Calculated properties

Task: estimate the MACE-MPA-0 (machine-learned potential) result for monoclinic NiPdAu4Sn8 [C2/m].
Answer: bulk modulus B_0 73 GPa

Task: estimate the DFT-HSE06 result for tetragonal BaPt4B4 [I4/m].
Answer: calculated bandgap energy 0.00 eV

Q: What does DFT-PBEsol give for a (11-20)-oriented hexagonal RbScTe2 surface [P63/mmc] (film thickness 8.5 Å)?
A: The calculated smallest direct gap is 1.290 eV.

Q: What does PET-OMat-S (machine-learned potential) give for InGa6PN3Sb3 [Cm]?
A: The bulk modulus B_0 is 69 GPa.

Q: What does DFT-r2SCAN give for a neutral N_i center in trigonal Pd3Ni3Ge2Si [P31m] (27 atoms/cell)?
A: The density of states within about 0.4 eV of the Fermi energy is 0.315 states/eV per atom.

Task: estimate the MACE-MPA-0 (machine-learned potential) result for cubic Li8Be4Sn3Ge [P-43m].
Answer: bulk modulus B_0 49 GPa

Q: What does rMS-RPBEl give for a (110)-oriented cubic TaPtAl surface [F-43m] (film thickness 10.6 Å) (remark: doubtful: it includes the strain energy of another functional's geometry)?
A: The surface energy is 2.49 J/m².

Task: estimate the DFT-PBEsol result for LiBiZr2O6 [R3].
Answer: Voigt–Reuss–Hill shear modulus 41.44 GPa, Hill-averaged Young's modulus 108.4 GPa, elastic stiffness c11 171.3 GPa and elastic stiffness c12 73.39 GPa

Task: estimate the DFT-HSE06 result for In2Al2N3Sb [Pm].
Answer: density of states within about 0.4 eV of the Fermi energy 0.105 states/eV per atom

Q: What does DFT-PBEsol give for a neutral V_O center in rhombohedral SrB2NbO6 [R-3] (30 atoms per supercell, pure elements as reference)?
A: The defect formation energy is 5.29 eV.

Q: What does PBEsol+D3 give for the (110) surface of BaB6 [Pm-3m] (12.0 Å film) (remark: doubtful: it includes the strain energy of another functional's geometry)?
A: The surface energy is 3.03 J/m².

Q: What does DFT-PBEsol give for a neutral Pt vacancy in MgWPt2 [P4/mmm] (32-atom cell)?
A: The density of states within about 0.4 eV of the Fermi energy is 0.488 states/eV per atom.

Q: What does HISS give for a (11-20)-oriented hexagonal PtNi2Cu3 surface [P-6m2] (film thickness 5.2 Å)?
A: The density of states within about 0.2 eV of the Fermi energy is 0.192 states/eV per atom, the spin polarization near E_F is -2.52 % and the max. atomic spin moment m_s is 1.015 Bohr magnetons.

Q: What does DFT (LDA) give for a Ru_Te center in beta-TeO3 (substituted fraction x = 1/8)?
A: The total magnetization of the cell is 2 Bohr magnetons and the max. atomic spin moment m_s is 1.065 Bohr magnetons.

Q: What does DFT-PBEsol give for the (100) surface of Cu2GeS3 [Imm2] (3.7 Å film)?
A: The surface energy is 0.40 J/m².

Q: What does optB88-vdW give for Sb substituting for Se in plumboselite (Pb3SeO5) [Cmc21] (1 in 4) (remark: doubtful: it includes the strain energy of another functional's geometry)?
A: The substitutional energy is 0.13 eV.

Task: estimate the DFT-r2SCAN result for trigonal TlIrCrO6 [P312] (remark: doubtful).
Answer: density of states within about 0.4 eV of the Fermi energy 0.393 states/eV per atom and max. atomic spin moment m_s 2.055 Bohr magnetons

Task: estimate the DFT-PBEsol result for a neutral V_F center (site 1 of 2) in rhombohedral CsRb2BiF6 [R3] (40 atoms/cell).
Answer: largest atomic shift in the host crystal 0.196 Å

Q: What does TASK give for a free-standing 2D crystal of trigonal TaFeTe2 [P3m1] (3 ML)?
A: The calculated bandgap energy is 0.00 eV.

Q: What does DFT-PBEsol give for Y3Ag3SnSe8 [R-3m]?
A: The density of states within about 0.4 eV of the Fermi energy is 0.259 states/eV per atom.

Q: What does DFT-HSE06 give for a neutral V_Ti center (next to 8 Ti) in cubic Ti3Ir [Fm-3m] (32 atoms/cell)?
A: The density of states within about 0.4 eV of the Fermi energy is 1.091 states/eV per atom.

Q: What does DFT-r2SCAN give for a (100)-oriented tetragonal Cu2InAlSe4 surface [I-42m] (film thickness 5.7 Å)?
A: The E_vac − E_CBM is 4.01 eV.

Task: estimate the DFT-HSE06 result for a neutral Ag interstitial in Ca4MgAg [P4/mmm] (24-atom cell).
Answer: density of states within about 0.4 eV of the Fermi energy 0.695 states/eV per atom

Q: What does HSE06+D3(BJ) give for a Rh_Pt center in triclinic PtBr2I2 [P-1] (substituted fraction x = 1/6)?
A: The calculated width of the largest electronic gap close to E_F is 1.289 eV and the calculated occupied-unoccupied gap is 0.000 eV.